Calculated properties

* YBi2O4At (P4/mmm): HSE06 calculated VBM–CBM gap 1.23 eV
* Ba2Pd6GaGe (No. 12): r²SCAN number of 5p electrons per barium atom in filled states 6.0, band center ε_5p − EF of occupied Ba states -13.55 eV, number of 4d electrons per palladium atom in filled states 9.4, band center ε_4d − EF of occupied Pd states -2.87 eV, number of 4s electrons per gallium atom in filled states 1.3, band center ε_4s − EF of occupied Ga states -6.85 eV